Calculated properties

According to r2SCAN, Zr4Al3C6 [#194] (-3% [0001] uniaxial strain) has a mean transverse strain of 0.572 %.

Experimentally, Ge2Sb2Te5 (P-3m1) has an optical gap of 0.5 eV (hexagonal). According to LDA, hexagonal Ge2Sb2Te5 (remark: doubtful: the gap is so narrow that the bands may be crossed or inverted) has a theoretical band gap of 0.0 eV.

According to PET-OMAD-S (machine-learned potential), CoMoGe2 [P21] (+2% uniaxial strain along [010]) has a volume of 14 Å³ per atom.

According to HSE06@PBE, Mo4Se5S3 [Cm] (+1% uniaxial strain along [010], other dimensions held) has a theoretical smallest direct gap of 1.897 eV.

At the PET-OMat-S (machine-learned potential) level, La2O3 [#115] shows a shear modulus (Hill average) of 45.41 GPa, a Young's modulus (Hill average) of 116.8 GPa, an elastic constant C11 of 154.3 GPa, an elastic constant C12 of 68.86 GPa, an elastic constant C13 of 51.85 GPa and an elastic constant C33 of 166.9 GPa.

According to PBEsol, TaNbW2Mo2 [#38] (-2% [010] uniaxial strain) has a volume of 16 Å³ per atom.

At the MACE-MPA-0 (machine-learned potential) level, In6Sb5N [#157] shows a bulk modulus of 48 GPa.

At the GFN1-xTB (tight binding) level, Ga3AlPAs3 [#160] (+2% (0001) biaxial strain, out-of-plane dimension fixed) shows an energy relative to the unstrained cell of 8.044 meV/atom and a mean in-plane stress, positive in tension of 2.675 GPa.

At the PBE level, ordered Pt2Ge0.5Si0.5 [#31] shows a density of states within about 0.4 eV of the Fermi level of 0.207 states/eV per atom.

At the PET-MAD-S 1.6 (machine-learned potential) level, CsTlF2 [P4/mmm] shows a bulk modulus of 30 GPa.

At the PBEsol level, RuNiAl2 [#123] ((001) in-plane biaxial strain of +2%) shows a density of states within about 0.2 eV of the Fermi level of 0.344 states/eV per atom, a mean Fermi velocity of 5.359 10⁵ m/s, an energy relative to the unstrained cell of 10.04 meV/atom and a mean in-plane stress, positive in tension of 6.652 GPa.

At the PBE level, LiAg3Cl4 [C2/m] (+3% biaxial strain in the (001) plane) shows an energy relative to the unstrained cell of 3.368 meV/atom and a mean in-plane stress, positive in tension of 0.974 GPa.